Calculated properties

P_Si defect near the polar-face SiO2/4H-SiC interface, in 4H-SiC, 1.4 Å from C-face SiO2/4H-SiC(000-1) interface 2, site coordinated by 4 C; HISS (remark: one site in one model; one charge is only metastable; the same calculation in HSE06 missed its lab check); position of the +1/-1 charge transition level relative to the valence-band maximum of 4H-SiC: 4.38 eV